Relaxed structures from a DFT study of Si on Sn's site in SnO2 (P42/mnm)

They can include metastable forms and reference structures, such as a clean host or a free molecule. Learned potentials proposed many of the starting structures, and made any amorphous part.

A periodic cell (O80SiSn39), relaxed in HSE06:
120
Lattice="9.5191 -4.7596 -6.4013 -4.7596 -9.5191 6.4013 -9.5191 4.7596 -6.4013" pbc="T T T"
O 0.924 -0.95 -11.193
O 1.504 -3.33 -9.624
O -1.51 -1.435 -9.582
Sn -0.001 -0.016 -9.604
O -3.319 1.434 -9.595
O -3.858 -5.697 -8.01
O -0.93 -3.815 -8.013
O 3.85 -3.848 -8.036
Sn -2.425 -2.351 -7.979
Sn 2.406 -2.388 -8.01
O 0.939 -0.935 -8.012
O -3.909 -0.86 -7.794
O -5.615 0.855 -7.794
O -3.295 -8.077 -6.402
O -1.47 -6.207 -6.402
O 3.298 -6.216 -6.402
Sn -4.766 -4.772 -6.402
Sn 4.757 -4.762 -6.402
Sn -0.018 -4.732 -6.402
O -3.289 -3.341 -6.402
O 1.475 -3.302 -6.402
O 6.216 -3.309 -6.402
O -1.432 -1.485 -6.402
O -6.101 -1.336 -6.402
Si -4.762 -0.003 -6.402
Sn 0.013 -0.022 -6.402
O -3.424 1.33 -6.402
O -8.093 1.48 -6.402
O -3.909 -0.86 -5.01
O -5.615 0.855 -5.01
O -5.68 -8.614 -4.804
O -0.908 -8.587 -4.794
O 3.815 -8.607 -4.805
Sn -7.135 -7.154 -4.798
Sn -2.383 -7.142 -4.801
Sn 2.37 -7.13 -4.798
Sn 7.107 -7.137 -4.795
O -3.858 -5.698 -4.794
O 0.914 -5.67 -4.804
O 5.663 -5.677 -4.769
O -5.687 -3.834 -4.811
O -0.93 -3.815 -4.791
O 3.85 -3.848 -4.769
Sn -2.425 -2.351 -4.825
Sn 2.406 -2.388 -4.795
Sn -7.092 -2.319 -4.826
O -8.595 -0.901 -4.81
O 0.939 -0.935 -4.792
Sn -7.1 2.345 -4.825
Sn -4.762 -0.003 -3.288
O -1.413 -11.013 -3.226
Sn 0.025 -9.512 -3.202
Sn 4.729 -9.532 -3.201
O -3.301 -8.07 -3.199
O 1.475 -8.037 -3.181
O 6.167 -8.031 -3.177
O -6.241 -6.247 -3.181
O -1.464 -6.214 -3.199
O 3.313 -6.199 -3.194
Sn -9.494 -4.752 -3.201
Sn -4.79 -4.773 -3.202
Sn -0.005 -4.75 -3.202
O -8.044 -3.278 -3.222
O -3.352 -3.271 -3.225
O 1.504 -3.33 -3.181
O -10.983 -1.455 -3.204
O -6.206 -1.44 -3.21
O -1.51 -1.435 -3.223
Sn -9.524 0.01 -3.201
Sn -0.001 -0.016 -3.201
O -3.319 1.434 -3.209
Sn 4.757 -4.762 -3.115
Sn 2.384 -11.914 -1.605
O 0.939 -10.436 -1.598
O -5.69 -8.624 -1.592
O -0.913 -8.6 -1.6
O 3.832 -8.593 -1.593
Sn -7.192 -7.206 -1.577
Sn -2.383 -7.142 -1.602
Sn 2.427 -7.079 -1.577
O -8.598 -5.691 -1.592
O -3.852 -5.684 -1.6
O 0.924 -5.661 -1.592
O -10.427 -3.827 -1.609
O -5.704 -3.848 -1.598
O -0.945 -3.831 -1.611
Sn -11.902 -2.383 -1.602
Sn -7.149 -2.371 -1.605
Sn -2.412 -2.377 -1.608
Sn 2.419 -2.414 -1.578
O 0.924 -0.95 -1.612
O -8.605 -0.91 -1.599
O -3.856 -0.917 -1.634
O -1.433 -10.982 -0.001
O 3.3 -10.99 -0.001
Sn 0.025 -9.505 -0.001
O -3.3 -8.069 -0.001
O 1.494 -8.011 -0.001
O -6.259 -6.274 -0.001
O -10.995 -6.183 -0.001
O -1.465 -6.216 -0.001
Sn -9.518 -4.752 -0.001
Sn -4.79 -4.779 -0.001
Sn -0.019 -4.743 -0.001
O -8.065 -3.294 -0.001
O -3.332 -3.303 -0.001
O -1.481 -1.463 -0.001
Sn 0.012 -0.034 -0.001
O 0.939 -10.436 1.597
O -5.69 -8.624 1.591
O -0.913 -8.6 1.598
Sn -7.192 -7.206 1.575
Sn -2.383 -7.142 1.601
O -8.598 -5.691 1.591
O -3.852 -5.684 1.598
O -0.945 -3.831 1.609
O -1.413 -11.013 3.224
O -3.301 -8.07 3.197
O -6.241 -6.247 3.179
O -5.68 -8.614 4.802
